First-principles data

## Si: the Si(001) surface with 1 As, 1 P, 1 Si and 2 H added, structure f28d24
PBEsol results
energy change from the start: -0.17 eV

## Al2O3: α-Al2O3 with 1 C, 1 Mg and 2 H added, and 2 Al removed, in charge state +2, structure 6a3a63
PBEsol results
energy change from the start: -7.52 eV

## HfO2: polar orthorhombic HfO2 with 5 H added, in charge state +1, structure 3bba65
DFT-r2SCAN results
energy change from the start: -0.69 eV

## SiO2: α-quartz with 3 C and 1 H added, and 3 Si removed, in charge state +1, structure 888a4c
PBEsol results
energy change from the start: -10.71 eV

## GaN: GaN with 1 Mg, 2 O and 1 H added, and 1 N removed, in charge state −2, structure 0f44c1
PBEsol results
energy change from the start: -1.88 eV

## SiC: 4H-SiC with 1 Al and 3 C added, and 3 Si removed, structure b7be10
PBEsol results
energy change from the start: -1.75 eV

## TiN: the TiN(001) surface with 3 Al added and 1 N removed, structure 843f49
PBEsol results
energy change from the start: 0.66 eV

## In2O3: In2O3 with 2 F and 1 H added, in charge state −1, structure 82a1b3
PBEsol results
energy change from the start: -0.33 eV

## AlN: AlN with 1 C and 3 O added, and 1 Al and 2 N removed, in charge state −1, structure 89249f
PBEsol results
energy change from the start: -4.79 eV